Computed values

Compound & Symmetry & System & Method & Remark & E$_{form}$ [eV/atom] & observed \\
\hline
MgV$_{1.25}$Al$_{0.75}$O$_4$ & I4$_1$/a & disordered solid solution & r2SCAN+U & - & -2.9 & - \\
NbS$_2$I$_2$ & C2/m & - & r2SCAN+rVV10 & - & -0.8 & - \\
Cd$_7$ZnTe$_8$ & F-43m & - & r2SCAN+rVV10 & - & -0.5 & - \\
monoclinic wolframite-type copper(II) tungstate & - & - & DFT (r2SCAN) & - & -1.8 & CuWO4 (P-1): formation enthalpy = -1.9088 eV/atom (298 K) \\
Fe1.25V3.75SiB2 & I4/mcm & random alloy & DFT (r2SCAN) & - & -0.6 & - \\
Ga$_2$Se$_5$ & C2/m & - & r2SCAN+rVV10 & - & -0.5 & - \\
hafnium zirconate & P2$_1$ & - & DFT (r2SCAN) & - & -3.8 & - \\
Sr$_2$V$_{0.733}$Ir$_{0.267}$O$_4$ & I4/mmm & disordered solid solution & r2SCAN+U & One of its two starts of the spins gave no result, and may have been far lower, so its energies are only upper limits & -2.8 & - \\
CaV$_{0.5}$Ti$_{0.5}$O$_3$ & Pnma & disordered solid solution & r2SCAN+U & - & -3.2 & - \\
Ni21Ge2B6 & Fm-3m & - & DFT (r2SCAN) & - & -0.3 & - \\
Mg$_2$ZnSe$_2$S & Cmc2$_1$ & - & DFT (r2SCAN) & - & -1.3 & - \\
Nb$_3$Si$_{1.5}$Ga$_{0.5}$ & P4/mbm & disordered solid solution & DFT (r2SCAN) & - & -0.7 & - \\